## clean (10-10)-oriented AlN surface, C atom (in C6H14N; bonded to H, N and 2 C; one of 2 alike) of the adsorbed product of the step SiH3(NiPr2) → SiH3* + NiPr2*, 1.08 nm⁻² coverage
r2SCAN ΔSCF on r2SCAN+rVV10 geometries results
remark: not checked against measurements; the product may have lower forms
core-level C 1s binding-energy shift (relative to C bonded to H, N and 2 C in gaseous SiH3(NiPr2)): -0.73 eV
initial-state part of the C 1s shift (relative to C bonded to H, N and 2 C in gaseous SiH3(NiPr2)): 0.62 eV
final-state (screening) part of the C 1s shift (relative to C bonded to H, N and 2 C in gaseous SiH3(NiPr2)): -1.35 eV

## bare Ta(110) surface, C atom (bonded to O and 2 C, and to Ta of the surface) of intact adsorbed acetylacetone (enol), 0.81 nm⁻² coverage
PBEsol ΔSCF on r2SCAN+rVV10 geometries results
remark: not checked against measurements
core-level C 1s binding-energy shift (relative to C bonded to O and 2 C in gaseous Hacac, 1.31, 1.38 and 1.49 Å from its heavy neighbours, after adding the adsorbate-free surface's work function): -2.28 eV

## bare C54-TiSi2(001), C atom (bonded to O and S, and to Si and Ti of the surface) of intact adsorbed COS, coverage 0.64 per nm²
r2SCAN ΔSCF on r2SCAN+rVV10 geometries results
remark: not checked against measurements; the thin slab distorts; the surface is metastable, as it has a lower form; partly dissociated, with a bond stretched by over 18%
core-level C 1s binding-energy shift (relative to C bonded to O and S in gaseous COS, after adding the adsorbate-free surface's work function): -6.59 eV
initial-state part of the C 1s shift (relative to C bonded to O and S in gaseous COS, after adding the adsorbate-free surface's work function): -2.01 eV
final-state (screening) part of the C 1s shift (relative to C bonded to O and S in gaseous COS, after adding the adsorbate-free surface's work function): -4.58 eV

## N-incorporated SiO$_2$ on the polar surfaces of 4H-SiC, C atom (bonded to 1 H at 1.11 Å and 3 Si at 1.87 to 1.93 Å; bonded to the added H; 0.9 Å into the 4H-SiC from the interface at the Si face (0001) of 4H-SiC) at interstitial H (charge +1; 2.0 Å into the 4H-SiC from the interface at the Si face (0001) of 4H-SiC) in a stack
HSE06 ΔSCF results
remark: atoms' shifts narrowly missed their lab check; one small model of the interface
core-level C 1s binding-energy shift (relative to the mean line inside the 4H-SiC without the defect): 1.15 eV

## hydroxylated anatase TiO2(001), with 4.7 terminal OH per nm², C atom (in C4H9O; bonded to O and 3 C) of the adsorbed product of the step OH* + tBuOH → OtBu* + H2O, coverage 0.78 per nm²
PBEsol ΔSCF on r2SCAN+rVV10 geometries results
remark: not checked against measurements; the real surface's full reconstruction is left out; the product may have lower forms
core-level C 1s binding-energy shift (relative to C bonded to O and 3 C in gaseous tBuOH): -0.45 eV

## OH-terminated amorphous Ta$_2$O$_5$ (4.7 OH nm⁻²), C atom (bonded to 2 C and N) of intact adsorbed aniline, 0.79 nm⁻² coverage
r2SCAN ΔSCF on r2SCAN+rVV10 geometries results
remark: not checked against measurements; one small patch, and a learned potential made the glass; the surface is metastable, as it has a lower form
core-level C 1s binding-energy shift (relative to C bonded to N and 2 C in gaseous aniline): -0.63 eV
initial-state part of the C 1s shift (relative to C bonded to N and 2 C in gaseous aniline): 0.54 eV
final-state (screening) part of the C 1s shift (relative to C bonded to N and 2 C in gaseous aniline): -1.17 eV

## α-cristobalite SiO2(101) with 4.9 single silanols per nm², C atom (in C4H11NSi; bonded to 3 H and N) of the adsorbed product of the step O-SiMe2(NMe2)* + H → O-SiMe2(NMeCH2)* + H2 (earlier: SiMe2(NMe2)2 binds at O-H and loses NMe2 as HNMe2), coverage 0.61 per nm²
PBEsol ΔSCF on r2SCAN+rVV10 geometries results
remark: not checked against measurements; the product may have lower forms
core-level C 1s binding-energy shift (relative to C bonded to 3 H and N in gaseous SiMe2(NMe2)2): 0.20 eV

## clean amorphous InGaZnO$_4$ surface, C atom (in C2H6N; bonded to 3 H and N; one of 2 alike) of reacted Ti(NMe2)4 (split into C6H18N3Ti (on O and Zn) and C2H6N (on Ga)), 0.86 nm⁻² coverage
HSE06 ΔSCF on r2SCAN+rVV10 geometries results
remark: not checked against measurements; one small patch, and a learned potential made the glass; other products may be lower
core-level C 1s binding-energy shift (relative to C bonded to 3 H and N in gaseous Ti(NMe2)4, a mean over 8 such atoms): 0.28 eV